[r²SCAN] TiW (No. 146), Nb-on-Ti substitution (Nb_Ti) (12-fold site), 1 out of 16: substitution energy E_sub = 0.35 eV